We ran r2SCAN meta-GGA on monoclinic Mo5C2 (C2/c) and found that its interband ε2 (0.5 eV) is 107, its interband ε2 (0.75 eV) is 72, its interband ε2 (1 eV) is 51, its interband ε2 (1.25 eV) is 37, its interband ε2 (1.5 eV) is 31 and its interband ε2 (2 eV) is 29.

We ran r2SCAN meta-GGA on monoclinic Ga4Pt2Ba3 (C2/m) and found that its interband ε2 (3 eV) is 8.0 and its interband ε2 (5 eV) is 4.8.

When tetragonal Rh4Ca2GeSb3 (P-4m2) is calculated with r2SCAN meta-GGA, the interband ε2 (0.5 eV) is 64, the interband ε2 (0.75 eV) is 51, the interband ε2 (1 eV) is 40, the interband ε2 (1.25 eV) is 27, the interband ε2 (1.5 eV) is 18 and the interband ε2 (2 eV) is 10.

When cubic Cu4NiSc (F-43m) is calculated with r2SCAN meta-GGA, the interband ε2 (3 eV) is 16 and the interband ε2 (5 eV) is 5.5.

We ran r2SCAN meta-GGA on CaGa2 (P63/mmc) and found that its interband ε2 (3 eV) is 14 and its interband ε2 (5 eV) is 5.7.

When Nb3O (R-3c) is calculated with r2SCAN meta-GGA, the interband ε2 (3 eV) is 22 and the interband ε2 (5 eV) is 10.

When orthorhombic Pd2Rh2La3Ge4 (Immm) is calculated with r2SCAN meta-GGA, the interband ε2 (0.5 eV) is 41, the interband ε2 (0.75 eV) is 39, the interband ε2 (1 eV) is 37, the interband ε2 (1.25 eV) is 21, the interband ε2 (1.5 eV) is 16 and the interband ε2 (2 eV) is 11.

When monoclinic AgRhBa3 (P21/m) is calculated with r2SCAN meta-GGA, the interband ε2 (3 eV) is 8.6 and the interband ε2 (5 eV) is 2.3.